First-principles data

1. MgTe, (010) film, roughly 14 Å in thickness, outermost Te sites occupied by Se: DFT-HSE06 electron affinity χ 3.26 eV
2. (010) Ag₂PdO₂ surface (Immm), 4.5 Å thick: DFT-HSE06 electron affinity χ 5.12 eV
3. (100) CsNa₂H₃ surface (Immm), 8.2 Å thick: DFT-PBEsol electron affinity χ 0.93 eV
4. (100) Cd₅S₃SeTe surface (Imm2), 8.5 Å thick: DFT-PBEsol electron affinity χ 4.28 eV
5. CuHg2InSe4 (Cm), (010) surface, 8.4 Å film: PBEsol+D3 electron affinity χ 4.20 eV
6. Ca2HgBr6 (C2/m), sheet, 1 layer: HSE12s+SOC electron affinity χ 4.43 eV
7. (001) KGaH₂ surface (Cmcm), 4.5 Å thick: DFT (LDA) electron affinity χ 1.53 eV
8. (110) Sn₅S₆ surface (C2/m), 11.8 Å thick: SOGGA (remark: doubtful: the cells may differ in a second way, such as a distortion that only some of them made, so their differences needn't come from the stated change) electron affinity χ 4.26 eV
9. ZrSnSe4 (P21/m), sheet, 1 layer: DFT (LDA) electron affinity χ 5.39 eV
10. BaGaSnSb3 (P21/m), (010) surface, 9.0 Å film: DFT-PBEsol electron affinity χ 3.98 eV
11. BeZnSe₂, (010) film, film thickness ~8 Å, {110}-oriented with respect to the parent cubic axes: vdW-DF2 electron affinity χ 3.85 eV
12. MgGeO₃, (110) film, around 8 Å in thickness: PBEsol+D3 electron affinity χ 4.44 eV
13. Cu₂CrS₄ (P4̄2m), sheet, number of layers: 1: mTASK electron affinity χ 4.96 eV
14. Al5P3As2 (C2), (100) surface, 8.8 Å film: HISS electron affinity χ 4.56 eV
15. Cd₄ZnS₅, (010) film, approx. thickness: 10 Å, orientation: {110} (parent cubic basis), substitution: Se for outermost S: DFT-r2SCAN electron affinity χ 4.06 eV
16. ZrTeS₄ (P2/m), sheet, thickness of 2 layers: HISS+SOC (remark: doubtful: the k-points may have missed a band edge, or a crossing of bands) electron affinity χ 4.68 eV
17. (101̄1) Ti₂Se₃ surface (R3̄c), 7.8 Å thick: DFT-PBEsol electron affinity χ 4.68 eV
18. (001) Cd₃O₂Cl₂ surface (P2₁/c), 14.9 Å thick: DFT-PBEsol electron affinity χ 4.87 eV
19. (101̄0) Ca₃STe₂ surface (P6₃/mmc), 3.7 Å thick: sX-LDA electron affinity χ 3.14 eV
20. CuMnBiSe3 (P21/m), (010) surface, 3.9 Å film: DFT-PBEsol (remark: not the ground state) electron affinity χ 4.59 eV
21. BiPO4 (Cmcm), (100) surface, 10.5 Å film: DFT-HSE06 electron affinity χ 3.59 eV
22. In₃GaSe₃S (Pm), sheet, thickness of 2 layers: DFT (LDA) (remark: doubtful) electron affinity χ 4.68 eV
23. (112̄0) BaOsF₆ surface (R3̄), 11.2 Å thick: r2SCAN+D3(BJ)-ATM electron affinity χ 5.21 eV
24. (100) Cs₂PtF₄Cl₂ surface (I4/mmm), 3.5 Å thick: DFT (LDA) electron affinity χ 4.27 eV